| Crystal | Case | Theory | Remark | Assigned motion's contribution to the vibrational band [%] |
|---|---|---|---|---|
| NH2/H-terminated AlN(10-10) (one NH2 on each surface Al, one H on each surface N) | band of the bend of NH bonded to Al and Hf (mixed with the antisymmetric Al-N stretch of NH bonded to three Al; the lower in wavenumber of 2 such; one mode per cell) at the reacting site after the step N-H* + Hf(NEtMe)4 → N-Hf(NEtMe)3* + HNEtMe, slab model with a cell area of 0.9 nm² | r²SCAN+rVV10 | noisy force constants; the product may have lower forms | 25 |
| H/Si(100)-(2×1) at 1 ML coverage (one H on each dimerized Si) | band of the bend of CH bonded to two C and Si (mixed with the bend of CH bonded to two C; C-C stretch of CH bonded to two C; the 3rd highest in wavenumber of 3 such; one mode per cell) at the reacting site after the step Si-H* + CoCp2 → Si-C5H5* + CoH(C5H5), slab model with a cell area of 1.2 nm² | r²SCAN+rVV10 | the product may have lower forms | 45 |